Simulation summary

TiTe3O8 (space group Ia-3, No. 206); DFT (r2SCAN); E_hull: 0.0 meV per atom; E_coh: 4.50 eV/atom; calculated density: 5.48 g/cm3; E_form (SOC): -1.631 eV/atom; vs expt.: density = 5.57 g/cm³ (winstanleyite, measured specific gravity)